Simulation summary

rhombohedral NiClI (R3m)
functional: DFT-LDA
volume per atom: 22.4 Å³ per atom

monoclinic Mn2AlSb(001) (P2_1), 14.8 Å film
functional: revPBE
net magnetization: 1.31 μB/atom

rhombohedral Sc2AlGa3 (R-3m)
functional: DFT (PBE)
near-Fermi-level density of states (DOS, window half-width ≈ 0.4 eV): 0.483 states/eV per atom

BN, sheet
functional: TPSS
valence band maximum below the vacuum level: 5.78 eV

LiGeSiN3 (Cm)
functional: DFT-LDA
volume per atom: 10.2 Å³ per atom

rhombohedral MgCd3S2Te2(11-20) (R3m), 10.8 Å film
functional: DFT (PBEsol)
valence band maximum below the vacuum level: 5.45 eV

monoclinic LaYTa2O8 (P2), W substituting for Ta (site 1 of 2), 1 in 4
functional: DFT (PBE)
calculated largest energy gap near the Fermi level: 2.984 eV
calculated E_LUMO − E_HOMO: 0.128 eV

L12 AgAu3 (Pm-3m)
functional: EAM (force field)
mixing energy relative to Au and Ag in the Fm-3m structure: -3.974 meV atom⁻¹

orthorhombic Ta3CN2(010) (Amm2), 4.6 Å film
functional: DFT (PBE)
specific surface energy: 3.12 J m-2

rhombohedral Sc4InN5 (R-3m), neutral vacancy on the N sublattice (site 2 of 3), 30-atom cell, from the pure elements
functional: DFT (PBE)
remark: doubtful: it includes the strain energy of another functional's geometry
formation energy: 3.38 eV

tetragonal LaSiGeNbO8 (I-4m2)
functional: DFT (r2SCAN)
remark: doubtful
electron band mass: 3.02 mₑ

tetragonal LaAgPb5 (P4/mmm)
functional: DFT (PBEsol)
near-Fermi-level density of states (DOS, window half-width ≈ 0.4 eV): 0.484 states/eV per atom

monoclinic GaAlN2 (Cm), C substituting for N (site 2 of 6), 1 in 12
functional: DFT (PBEsol)
energy of substitution: 4.14 eV

tetragonal Au3CuIn2(110) (P4mm), 5.0 Å film
functional: DFT (PBEsol)
average nearest-neighbor distance: 2.763 angstrom
slab thickness between the outermost nuclei: 2.800 angstrom
shortest interatomic distance: 2.673 angstrom

tetragonal HfZrGe2O8 (I-4), neutral vacancy on the Ge sublattice (site 2 of 2), 24-atom cell
functional: DFT (PBE)
total spin moment per cell: 4 μ_B
maximum site-projected spin moment: 0.787 μ_B

monoclinic WMoGe2Si2(100) (C2/m), 8.0 Å film
functional: WC
near-Fermi-level density of states (DOS, window half-width ≈ 0.2 eV): 0.642 states/eV per atom

orthorhombic NbHf2VO8 (C222)
functional: DFT (PBEsol)
E_f: -3.08 eV per atom

Sn4PbGe3Se8, sheet
functional: DFT (PBE)
alloy formation energy referenced to the corresponding SnGeSe2 and SnPbSe2 sheets: -1.154 meV atom⁻¹

trigonal ZrSSe (P3m1), sheet, 1 layer
functional: HSE06@PBE
remark: doubtful: differences from other cells or methods may come from unequal k-meshes, smearings or other settings
calculated smallest direct gap: 2.317 eV

monoclinic CdGaAlTe4 (C2)
functional: DFT (PBE)
electron band mass: 0.30 mₑ

tetragonal InSi2TaO8 (I-4m2), neutral vacancy on the O sublattice (2-fold site), 36-atom cell, from the pure elements
functional: MACE-MPA-0 (machine-learned potential)
formation energy: 5.70 eV

MnP-type PdSi(010), 10.4 Å film
functional: PET-OMAD-S (machine-learned potential)
specific surface energy: 1.51 J m-2

monoclinic BaSrSi4 (P2/m), neutral vacancy on the Ba sublattice, 24-atom cell, from the pure elements
functional: DFT (PBE)
remark: doubtful: it includes the strain energy of another functional's geometry
formation energy: 2.61 eV

monoclinic MgSnO2 (Pm), In substituting for Mg (site 2 of 3), 1 in 6
functional: hybrid DFT (HSE06)
calculated E_LUMO − E_HOMO: 0.645 eV
total spin moment per cell: 1 μ_B
maximum site-projected spin moment: 0.083 μ_B